Simulation summary

[DFT-HSE06] Au1 F6 I1 in R3̄ (remark: doubtful: it includes the strain energy of another functional's geometry): E − E(Immm) = 0.46 meV per atom
[DFT-HSE06] Pb2 S3 Sn1 in Immm, input structure: Imm2 (remark: doubtful: the cell's symmetry or starting geometry may have kept it from a lower structure): E − E(Immm) = 0.00 meV per atom